Simulation summary

Calculations on HfMoP₂ (010) (space group Imm2) (3.4 Å thick film) with DFT-PBE yield a γ_surf of 1.89 J/m2. With PBEsol+D3, we obtain for MgZn₄S₄Se (112̄0) (space group R3m) (5.9 Å thick film) (remark: doubtful: it includes the strain energy of another functional's geometry) a γ_surf of 0.75 J/m2. With DFT-PBE, we obtain for tetragonal gamma-lithium aluminate (001) (7.9 Å thick film) a γ_surf of 1.55 J/m2. Calculations on Ti₂CSi (100) (space group P2₁/m) (9.3 Å thick film) with AM05 (remark: doubtful: it includes the strain energy of another functional's geometry) yield a γ_surf of 1.64 J/m2. With PET-OMAD-S (machine-learned potential), we obtain for GaAlN₂ (010) (space group Cm) (6.3 Å thick film) a γ_surf of 2.06 J/m2. Calculations on CrCdSTe (112̄0) (space group P3m1) (5.7 Å thick film) with DFT-PBEsol yield a γ_surf of 0.27 J/m2. Calculations on the (11-20) surface of InGa2Sb2Bi (space group P3m1) (4.5 Å film) with DFT-PBE (remark: doubtful: it includes the strain energy of another functional's geometry) yield a γ_surf of 0.31 J/m2. With PET-MAD-S 1.6 (machine-learned potential), we obtain for Zn₄SSe₂Te (112̄0) (space group P3m1) (8.2 Å thick film) a γ_surf of 0.31 J/m2. Calculations on the (100) surface of Zn5S3Se2 (space group C2) (17.3 Å film) with DFT-PBEsol yield a γ_surf of 0.90 J/m2. Calculations on the (11-20) surface of CrSe (space group P63/mmc) (7.4 Å film) with DFT-PBE (remark: not the ground state; doubtful: it includes the strain energy of another functional's geometry) yield a γ_surf of 0.52 J/m2. Calculations on niobium diarsenide (010) (space group C2/m) (5.1 Å thick film) with MACE-MPA-0 (machine-learned potential) yield a γ_surf of 1.53 J/m2. Calculations on SrCd₂As₂ (101̄1) (space group P3̄m1) (10.2 Å thick film) with DFT-PBE (remark: doubtful: it includes the strain energy of another functional's geometry) yield a γ_surf of 0.36 J/m2. Calculations on MnP-type nickel monosilicide (010) (space group Pnma) (8.5 Å thick film) with DFT-PBE yield a γ_surf of 1.84 J/m2. Calculations on W₂MoSi₆ (001) (space group C222) (13.2 Å thick film) with DFT-PBEsol yield a γ_surf of 2.26 J/m2. With DFT-PBEsol, we obtain for CuPt-ordered GaAlAs₂ (112̄0) (12.0 Å thick film) a γ_surf of 0.76 J/m2. Calculations on rhombohedral antimony (0001) (14.7 Å thick film) with LDA (VWN) (remark: doubtful: it includes the strain energy of another functional's geometry) yield a γ_surf of 0.36 J/m2. Calculations on perovskite lanthanum scandate (100) (8.6 Å thick film) with DFT-PBEsol yield a γ_surf of 1.16 J/m2. Calculations on the (010) surface of marcasite-type OsP2 (space group Pnnm) (14.7 Å film) with DFT-r2SCAN yield a γ_surf of 2.02 J/m2. With DFT-PBE, we obtain for LaPd₂As₂ (100) (space group I4/mmm) (10.6 Å thick film) (remark: doubtful: it includes the strain energy of another functional's geometry) a γ_surf of 0.97 J/m2. With DFT-PBEsol, we obtain for the (100) surface of MnP-type PtGe (space group Pnma) (5.7 Å film) a γ_surf of 1.53 J/m2. With PET-MAD-S 1.6 (machine-learned potential), we obtain for InAuSb₂ (112̄0) (space group R3m) (4.5 Å thick film) a γ_surf of 0.38 J/m2. With DFT-PBE, we obtain for CoNi₂Si₆ (112̄0) (space group P3̄m1) (5.6 Å thick film) (remark: doubtful: it includes the strain energy of another functional's geometry) a γ_surf of 1.52 J/m2. Calculations on InGaAsSb (112̄0) (space group R3m) (8.8 Å thick film) with PET-MAD-S 1.6 (machine-learned potential) yield a γ_surf of 0.55 J/m2. Calculations on the (110) surface of Mo2CoS4 (space group C2/m) (9.2 Å film) with PET-OMat-S (machine-learned potential) yield a γ_surf of 0.78 J/m2. Calculations on LaY₂LuO₆ (112̄0) (space group P3m1) (7.4 Å thick film) with SevenNet-l3i5 (machine-learned potential) yield a γ_surf of 1.08 J/m2. With DFT-r2SCAN, we obtain for germanium telluride (101̄0) (space group P6₃/mmc) (18.4 Å thick film) (remark: doubtful: it includes the strain energy of another functional's geometry) a γ_surf of 0.26 J/m2. Calculations on cupric oxide (101) (space group P4₂/mmc) (7.7 Å thick film) with DFT-r2SCAN (remark: doubtful: it includes the strain energy of another functional's geometry) yield a γ_surf of 0.86 J/m2. Calculations on GeSnO₄ (010) (space group Cmmm) (13.1 Å thick film) with DFT-PBE (remark: doubtful: it includes the strain energy of another functional's geometry) yield a γ_surf of 0.93 J/m2. With PBEsol+D3(BJ), we obtain for Ga₂NP (112̄0) (space group P3m1) (7.0 Å thick film) (remark: doubtful: it includes the strain energy of another functional's geometry) a γ_surf of 0.81 J/m2. Calculations on LaAu (110) (space group Pm3̄m) (15.8 Å thick film) with DFT-PBE (remark: doubtful: it includes the strain energy of another functional's geometry) yield a γ_surf of 0.83 J/m2. Calculations on SnGe₂SeTe₂ (112̄0) (space group P3m1) (8.4 Å thick film) with LAK (remark: doubtful: it includes the strain energy of another functional's geometry) yield a γ_surf of 0.18 J/m2. Calculations on zinc-blende iron mononitride (110) (10.3 Å thick film) with SevenNet-0 (machine-learned potential) yield a γ_surf of 1.08 J/m2.